First-principles data

At the r2SCAN+rVV10 level, the reaction Ag* + Cl* + CO(g) → Ag vacancy + AgCl(CO)(g) at a top Ag atom (originally bonded to 4 Cl) on AgCl(100) facet (1.81 nm^2 surface supercell) (remark: not checked against measurements; the whole slab distorted, so it may not be the real surface) shows an overall reaction energy per atom removed of 1.59 eV.
At the rev-vdW-DF2//r2SCAN+rVV10 level, the reaction AlMe2(OiPr) → AlMe(OiPr)* + Me* (dissociative adsorption) on TiN(100) clean surface (periodic surface cell, 1.16 nm²) (remark: r2SCAN+rVV10 missed its lab check on barriers; its electronic state is in doubt) shows an activation barrier (from the adsorbed state) of 1.90 eV, a transition-state energy (relative to the separated reactants) of -0.54 eV and a reverse barrier of 0.01 eV.
At the DFT (r2SCAN) level, the O–N complex (O_{P}–N_{P}) in cubic indium monophosphide (F-43m, cubic) (charge +1, Cs symmetry, local vibrational mode: the 4th highest of 6) (remark: the structure may be metastable in r2SCAN) shows an isotope shift of the harmonic wavenumber (¹⁸O in place of ¹⁶O at the defect's O) of -19.9 cm-1.
According to DFT (r2SCAN), an O atom (bonded to 1 In and 3 Zn; 3.10 Å from the defect) at an O vacancy (charge +2; the missing O was bonded to 4 Zn; nearest metals Zn at 1.9 Å, Zn at 2.0 Å, Zn at 2.1 Å, Zn at 2.9 Å and Zn at 3.3 Å) in amorphous In-Zn oxide (In:Zn = 1:5) (remark: not checked against measurements; a learned potential made the glass; without the cell's charged background, about 0.2 eV higher per unit of positive charge; with the core hole its sign may differ) has an initial-state O 1s binding-energy shift (relative to its element's mean in the defect-free film) of 0.37 eV and an initial-state O 1s binding-energy shift (relative to the same atom without the defect) of 0.32 eV.
According to optB88-vdW//rev-vdW-DF2, Si3H8* splitting into SiH3SiH2* and SiH3* on the (112) facet of tetragonal WSi2, Si-terminated, with 4.0 N(CH3)2 per nm² preadsorbed (cell cross-section 1.24 nm^2) (remark: the same calculation in rev-vdW-DF2 missed its lab check on clean surfaces' barriers) has an activation barrier from the adsorbed reactant of 1.88 eV, a reverse activation barrier from the separately adsorbed products of 2.48 eV, an energy of the transition state relative to the gas-phase reactant of 1.29 eV and an energy of the transition state less that on the clean surface, both relative to the gas of 1.31 eV.
At the optB88-vdW//rev-vdW-DF2 level, the reaction SiHC(CH3)(NCH3)2* → Me-amd* + SiH* on Ni(111) (Me-amd: N,N'-dimethylacetamidinate) (remark: not checked against measurements) shows a reaction energy (each species adsorbed separately) of -1.58 eV.
According to HSE06-D3(BJ)//r2SCAN+rVV10, the ligand transfer F* + Hhfac → hfac* + HF, which hands hfac to the added Ga atom (originally bonded to 6 F) on GaF3(01-12) + 1 GaF3 unit (2.01 nm^2 surface supercell) (remark: r2SCAN+rVV10 missed its lab check on barriers; a bond has opened before the start, over an unknown barrier; a lower path may exist; a more strongly bound state lies off this path; a surface atom is also pulled from its site; the barrier may be largely the molecule's release from another site) has an overall barrier (largest rise from any state to a later one, desorption included) of 0.58 eV.
According to hybrid DFT (HSE06), C on Si's site next to Zr on Si's site in α-quartz SiO2 (P3221) (in its lowest form at each charge) (remark: not checked against measurements) has a lowest principal value of the elastic dipole (positive if it expands the crystal) (charge 0) of -7.3 eV, a middle principal value of the elastic dipole (positive if it expands the crystal) (charge 0) of -2.8 eV and a highest principal value of the elastic dipole (positive if it expands the crystal) (charge 0) of 5.9 eV.
At the r2SCAN on r2SCAN+rVV10 geometries level, the reaction Si-N + HCl → Si-Cl + H-N of one molecule with one Si-N bond in hydrogenated amorphous silicon carbonitride (SiCN:H) with 21% H (modelled as Si46N32C26H28) (at one 1.79 Å bond picked for a low product, with the attacked Si bonded to 1 H and 3 N, and the leaving N to 3 Si at angles of 89° and 120° to the bond) (remark: the same calculation in r2SCAN+rVV10 missed its lab check on reaction energies; the glass is a bond-switching model; this glass's gap and easiest reactions may be those of defects) shows a reaction energy (from the free gas and the empty glass, negative if favourable) of -1.18 eV.
At the optB86b-vdW on r2SCAN geometries level, vacancy-mediated migration of Rh in tungsten monocarbide (WC) (P-6m2, hexagonal) (on the W sublattice, in a pair with one W vacancy) (remark: not checked against measurements) shows a solute-vacancy binding energy (positive if they attract) of 0.63 eV.
At the DD-PBE0 on HSE06 geometries level, a Co substitutional on La in hexagonal lanthanum sesquioxide (charge +3, spin 5/2, about Cs symmetry, nucleus: Co with 4 O at 1.79 to 1.83 Å, part of the defect and with the most spin) (remark: a lower, rearranged state exists) shows a net spin on the atom (in its Voronoi cell) of 3.235 electrons.
According to r2SCAN-D4/SMD//B3LYP-D4, the NH3-facilitated reaction of water with Si(SiH3)2(OH)-SiH3 (a silicon cluster model) that breaks the Si–Si bond in aqueous solution (direct mechanism with no adduct intermediate, 3 additional explicit waters, etchant concentration 1 mol/L) (remark: this method missed its lab check; the change with temperature is unreliable) has a log10 of the Eyring rate per bond in s⁻¹ (80 °C, 1 mol/L of etchant) of 2.8.